Simulation summary

crystal	space group	system	functional	result
SrY4Si3O13	P1	-	HSE06	calculated band gap 6.0 eV
Bi2Sc3Zr3N4	Pnnm	-	r2SCAN	rigidity modulus 68 GPa; elastic modulus 175 GPa
tungsten technetium cobalt boride (WTcCo2B2)	Pmc2_1	dilute Cu impurity	r2SCAN	Cu solution enthalpy 0.82 eV; Cu dissolution enthalpy under solute-saturated conditions 0.82 eV; Cu solute misfit volume ΔV 1.4 Å^3; excess of the dissolution enthalpy at saturation over its element-referenced value 0.00 eV
Cd2Pb3Bi	I41/amd	(118) surface	r2SCAN	work function Φ 4.0 eV